DFT results

- MgCd$_2$Hg$_2$Te$_5$ in R3m, No. 160: r2SCAN+SOC volume 35 Å³ per atom
- C14 Be$_2$Mo: LDA volume 10 Å³ per atom